First-principles data

Compound	Space group	Case	Theory	Remark	Result
a-InZnO (In:Zn = 2:1)	-	O atom (bonded to 4 In; 3.27 Å from the defect) at an O vacancy holding one H (charge +1; as H on metal; the missing O was bonded to 2 In and 2 Zn; nearest metals Zn at 2.2 Å, Zn at 2.3 Å, In at 2.3 Å, In at 2.6 Å and In at 3.0 Å)	LAK on r2SCAN geometries	such values missed their lab check; a learned potential made the glass	¹⁷O quadrupole coupling C_Q (eQV_zz/h) -1.55 MHz
scission of the Si-N bond of Si(OH)$_3$-NHSiH$_3$ (a Si3N4 model cluster) by OH⁻ in aqueous solution	-	6 further explicit waters, etchant at 1 mol/L, associative path	ωB97M-V/C-PCM//B3LYP-D4	this method missed its lab check; the change with temperature is unreliable; ωB97M-V's Si-N barriers are far below those from measured etch rates	log10(k$_{Eyring}$/s⁻¹) per bond at 80 °C with 1 mol/L etchant 3.3
YF$_3$(010)	-	ligand transfer F* + TiCl4 → Cl* + TiFCl3, which hands Cl to a top Y atom (originally bonded to 8 F), 1.66 nm² cell	rev-vdW-DF2//r2SCAN+rVV10	not checked against measurements	reactant adsorption energy before reaction (negative means binding) -0.73 eV; energy of reaction between the separated reactants and the separated products -0.04 eV; reaction energy from the separated reactants to the adsorbed products, before desorption -0.82 eV; ΔE$_{des}$ of the gaseous product 0.77 eV
V$_2$N	P$\bar{3}$1m	vanadium-site Ag (Ag$_{V}$), rich limits set by the pure elements or spontaneous vacancies, ignoring other compounds	r²SCAN	not checked against measurements	solution energy of Ag under V-rich conditions, relative to bulk Ag 4.37 eV; solution energy of Ag under N-rich conditions, relative to bulk Ag 2.73 eV
amorphous InGaZnO$_4$ (a-InGaZnO$_4$)	-	Zn atom (bonded to 4 O; 3.71 Å from the defect) at an O vacancy holding one H (charge -1; as H on metal; the missing O was bonded to 3 In and 1 Zn; nearest metals In at 2.1 Å, In at 2.1 Å, In at 2.4 Å, Zn at 2.4 Å and Zn at 3.0 Å)	r²SCAN	not checked against measurements; a learned potential made the glass; it may ionize in a larger cell; metals trap two of the electrons, and in HSE06 such forms are almost never as stable as charge +1; without the cell's charged background, about 0.2 eV higher per unit of positive charge; with the core hole its sign may differ	Zn 1s binding energy shift in the initial-state approximation, relative to the Zn mean in the pristine film -0.33 eV; ΔE$_B$(Zn 1s, initial state) with respect to the same site in the defect-free cell 0.18 eV
rhombohedral LaAlO3	R-3c	Mg on Al's site next to interstitial H, charge 0, atom: O with 1 Al at 1.84 Å, 1 Mg at 2.00 Å and 4 La at 2.54 to 2.87 Å, 2.0 Å from the defect	HSE06 ΔSCF on r2SCAN geometries	such values missed their lab check	O 1s XPS chemical shift relative to the defect-free host -0.40 eV
SiCl$_4$ on the Si-terminated tetragonal WSi$_2$(112) surface at an initial Cl coverage of 8.0 atoms/nm²	-	1.24 nm² cell	rev-vdW-DF2	the surface itself rearranges; the layer has a lower arrangement that the search missed; may include a further rebuilding of the surface	r(Cl–Si) within the adsorbate 2.04 Å
a-InZnO (In:Zn = 1:3)	-	54 Zn atoms, defect-free, quenched sample 7	HSE06 on r2SCAN geometries	such values missed their lab check; a learned potential made the glass	average absolute nuclear quadrupole coupling constant C_Q of ⁶⁷Zn across all sites 19.4 MHz; mean absolute ⁶⁷Zn quadrupolar coupling constant C_Q over the 45 sites coordinated by 4 O atoms 18.9 MHz; mean absolute ⁶⁷Zn quadrupolar coupling constant C_Q over the 8 sites coordinated by 5 O atoms 19.2 MHz
zinc-blende-type GaN alloyed with Zn and Sn at cation fractions of 25% and 25%, respectively	-	stress-free, one quasi-random Ga24Zn12Sn12N48 cell	r²SCAN	the same calculation in HSE06 missed its lab check	computed energy gap (counting any defect levels) 0.37 eV
Mn on the Si site at the (101) twin boundary in MnP-type NiSi	-	one solute atom per 1.01 nm²	r²SCAN	not checked against measurements; the fracture surfaces are metastable	change in ideal work of separation per segregant atom, Rice-Wang thermodynamic model, segregant at its most favourable site on either fracture surface (negative if embrittling) 0.04 eV; change in the Griffith work of interfacial separation due to the solute (most stable site on either fracture surface) 0.01 J/m²; FS segregation energy of the solute from a substitutional site in bulk NiSi, minimum-energy site on either fracture surface (negative = bound) -0.33 eV
2H-WS$_2$	P6$_3$/mmc	S-site C (C$_{S}$), net spin 1 μB at charge -1 and 0 μB at charge -2	r²SCAN	one charge would lose its carrier to a band; an unsure charge correction	ΔQ in the one-dimensional configuration coordinate diagram (-1/-2) 1.31 amu^½ Å; ΔR$_{max}$ between charge states -1 and -2 0.05 Å
HfSiO4	I41/amd	Ti on Hf's site, net spin 1 μB at charge +1 and 0 μB at charge 0	HISS	such values missed their lab check	vertical transition energy for radiative electron capture, initial charge state +1 5.86 eV; vertical optical ionization energy, hole to the valence band, initial charge state +1 2.35 eV
α-Ga$_2$O$_3$:W (R-3c) with W_Ga on 3.12% of Ga sites, 1.3×10²¹ cm⁻³	-	periodic array of neutral dopants, at the undoped r2SCAN lattice, site symmetry 3, no spin-orbit coupling	LAK on r2SCAN geometries	not checked against measurements	E$_V$(doped) − E$_V$(undoped) with the host cores aligned -0.034 eV; spectral weight retained by the valence band edge 96 %; proportion of the VBM wavefunction residing on W 0.1 %; valence band edge spin splitting (minority minus majority) 0.012 eV; change in CBM energy due to doping, with the host atom cores as reference 0.087 eV; CBM spectral weight 96 %
(101)-oriented α-cristobalite SiO$_2$ with a single-silanol surface concentration of 4.9 × 10¹⁴ cm⁻²	-	C atom (in C2H6AlO; bonded to 3 H and O) of the adsorbed product of the step O-AlMe2* + N2O → O-AlMe(OMe)* + N2 (earlier: AlMe3 monomer binds at O-H and loses Me as CH4), coverage 0.61 per nm²	HSE06 ΔSCF on r2SCAN+rVV10 geometries	its lab check passed, but had no case like this; the product may have lower forms	E$_B$(C 1s) (adsorbate-free surface E$_{vac}$ = 0, calibrated to one experimental line) 291.88 eV
the third transition state in the aqueous cleavage of the Ge-N bond of GeF3-NHGe(OH)3 (a cluster model of the oxidised surface of a nitride of Ge) by H3PO4	-	3 further explicit waters, etchant at 1 mol/L, associative path; at this point: Ge-O forms	ωB97M-V/SMD//B3LYP-D4	-	Ge–N(leaving group) Wiberg bond index 0.52; IAO atomic charge at the Ge centre 1.87 e; IAO charge q(N) of the leaving atom -0.89 e; Ge-O Wiberg bond order (forming bond) 0.04
W(110) with no preadsorbed species	-	band of the C-H stretch of CH bonded to two C and two W (mixed with the C-H stretch of CH bonded to two C and W; one mode per cell) at the reacting site after the step aniline → NHPh* + H* (aniline dissociates at a bond to H), 1.1 nm² cell	GGA-PBEsol	such values missed their lab check in r2SCAN+rVV10; the product may have lower forms	harmonic normal-mode frequency 2948 1/cm